At the r²SCAN level, largely disordered AgZn on a-Al2O3, with 4.5 O/nm² at the interface (remark: a learned potential made the glass) shows a work function of the parted electrode of 4.961 eV.

At the r²SCAN level, crystalline HfVN2 on a-HfO2, with 7 O/nm² at the interface (remark: a learned potential made the glass) shows a work function of the parted electrode of 5.332 eV.

According to r²SCAN, crystalline HfNbN2 on amorphous HfO2 with 7 O/nm² between them (remark: a learned potential made the glass) has a work function of the parted electrode of 5.686 eV.

At the r²SCAN level, crystalline HfScN2 on a-HfO2, with 4.5 O/nm² at the interface (remark: a learned potential made the glass) shows a work function of the parted electrode of 5.197 eV.

According to r²SCAN, largely disordered PdZr on a-HfO2 (remark: a learned potential made the glass) has a work function of the parted electrode of 3.592 eV and a unrelaxed work of separation of 3.740 J/m².

At the r²SCAN level, crystalline Nb3Ca on a-Al2O3, with 7 O/nm² at the interface (remark: a learned potential made the glass) shows a work function of the parted electrode of 2.948 eV and a unrelaxed work of separation of 2.346 J/m².

According to r²SCAN, crystalline Pt3Ti on a-ZrO2, with 7 O/nm² at the interface (remark: a learned potential made the glass) has a work function of the parted electrode of 5.427 eV and a unrelaxed work of separation of 4.485 J/m².

At the r²SCAN level, HfPt on amorphous HfSiO4 (remark: a learned potential made the glass) shows a work function of the parted electrode of 3.557 eV and a unrelaxed work of separation of 2.425 J/m².

At the r²SCAN level, crystalline W3MoN4 on a-ZrO2, with 2 O/nm² at the interface (remark: a learned potential made the glass) shows a work function of the parted electrode of 5.027 eV and a unrelaxed work of separation of 3.450 J/m².

According to r²SCAN, largely disordered Mg3Ru on amorphous ZrO2 with 4.5 O/nm² between them (remark: a learned potential made the glass) has a work function of the parted electrode of 3.842 eV.

According to r²SCAN, largely disordered Tl3Ru on a-Al2O3, with 7 O/nm² at the interface (remark: a learned potential made the glass) has a work function of the parted electrode of 4.150 eV.

At the r²SCAN level, largely disordered Hf3Ir on a-ZrO2, with 4.5 O/nm² at the interface (remark: a learned potential made the glass) shows a work function of the parted electrode of 4.176 eV.

At the r²SCAN level, crystalline Ru3Pt on a-Al2O3 (remark: a learned potential made the glass) shows a work function of the parted electrode of 5.201 eV and a unrelaxed work of separation of 1.422 J/m².

According to r²SCAN, crystalline Hf3TiN4 on a-ZrO2 (remark: a learned potential made the glass) has a work function of the parted electrode of 2.658 eV and a unrelaxed work of separation of 3.069 J/m².

According to r²SCAN, Pt3Mo on a-ZrO2 (remark: a learned potential made the glass) has a work function of the parted electrode of 4.898 eV and a unrelaxed work of separation of 2.240 J/m².

At the r²SCAN level, crystalline NbC on a-HfSiO4, with 4.5 O/nm² at the interface (remark: a learned potential made the glass) shows a work function of the parted electrode of 4.914 eV.

According to r²SCAN, Pt3Ca on a-ZrO2 (remark: a learned potential made the glass) has a work function of the parted electrode of 2.845 eV and a unrelaxed work of separation of 2.387 J/m².

At the r²SCAN level, largely disordered Y3Hf on amorphous HfO2 with 4.5 O/nm² between them (remark: a learned potential made the glass) shows a work function of the parted electrode of 3.058 eV.

At the r²SCAN level, crystalline Ti3Nb on amorphous ZrO2 with 7 O/nm² between them (remark: a learned potential made the glass) shows a work function of the parted electrode of 4.428 eV and a unrelaxed work of separation of 3.995 J/m².

According to r²SCAN, crystalline CdMo on a-ZrO2, with 7 O/nm² at the interface (remark: a learned potential made the glass) has a work function of the parted electrode of 4.884 eV and a unrelaxed work of separation of 2.215 J/m².

At the r²SCAN level, Sn on amorphous ZrO2 (remark: a learned potential made the glass) shows a work function of the parted electrode of 4.193 eV and a unrelaxed work of separation of 0.521 J/m².

According to r²SCAN, crystalline TaC on a-ZrO2, with 4.5 O/nm² at the interface (remark: a learned potential made the glass) has a work function of the parted electrode of 6.870 eV.

At the r²SCAN level, Ir3Pb on a-ZrO2 (remark: a learned potential made the glass) shows a work function of the parted electrode of 4.073 eV and a unrelaxed work of separation of 0.400 J/m².

According to r²SCAN, largely disordered AlY on a-HfO2, with 4.5 O/nm² at the interface (remark: a learned potential made the glass) has a work function of the parted electrode of 3.134 eV.